First-principles data

* Li2GeSe2S in Cc: r²SCAN (remark: doubtful: it includes the strain energy of another functional's geometry) energy of mixing from Li2GeS3 and Li2GeSe3 in the Cc structure 19.92 meV/atom
* Ge1 Li2 S2 Se1 in Cc, #9: AM05 (remark: doubtful: it includes the strain energy of another functional's geometry) energy of mixing from Li2GeS3 and Li2GeSe3 in the Cc structure 10.01 meV/atom